DFT results

| Crystal | Symmetry | Case | Functional | Remark | Result |
|---|---|---|---|---|---|
| polar orthorhombic hafnium(IV) oxide | Pca21 | Br atom occupying an O lattice site, lattice site of multiplicity 4 and Wyckoff letter a, bonded to 3 Hf and 1 O, bond lengths averaging 2.21 Å | DFT (r2SCAN) | this charge state isn't settled | distance from the Br atom to its nearest neighbour, Hf (charge -1) 2.46 Å; displacement of the Br atom from the lattice site (charge -1) 0.30 Å; distance from the Br atom to its nearest neighbour, Hf (charge -2) 2.48 Å; displacement of the Br atom from the lattice site (charge -2) 0.28 Å; distance from the Br atom to its nearest neighbour, Hf (charge -3) 2.47 Å; displacement of the Br atom from the lattice site (charge -3) 0.30 Å |
| ordered Hf0.5Zr0.5O2 | Cmmm | Br atom occupying an O lattice site, site 4g, first coordination shell of 1 Hf and 2 Zr, d_avg = 2.10 Å | hybrid DFT (HSE06) | - | distance from the Br atom to its nearest neighbour, Hf (charge +1) 2.49 Å; displacement of the Br atom from the lattice site (charge +1) 0.45 Å; distance from the Br atom to its nearest neighbour, Hf (charge 0) 2.49 Å; displacement of the Br atom from the lattice site (charge 0) 0.38 Å; distance from the Br atom to its nearest neighbour, Hf (charge -1) 2.49 Å; displacement of the Br atom from the lattice site (charge -1) 0.32 Å |